Computed values

interstitial O near the interface of SiO2 on the polar faces of 4H-SiC, 7.2 Å into the 4H-SiC from interface 1, the Si face, (0001), of 4H-SiC against SiO2, bonded to 1 C + 2 Si at charge +2, bonded to 4 Si at charge -2 / r²SCAN (remark: one site in one model; the same calculation in HSE06 missed its lab check) / effective correlation energy U_eff at charge state -1 -2.90 eV
interstitial H near the interface of SiO2 on Si0.75Ge0.25(110) strained to Si, 0.2 Å into the Si0.75Ge0.25 from interface 1, bonded to 1 Si at charge +1, bonded to 1 Si at charge -1 / TASK (remark: one site in one model; its rebonding leaves an atom further out short of a bond; its depth differs with its charge; the same calculation in HSE06 missed its lab check) / effective correlation energy U_eff at charge state 0 -0.69 eV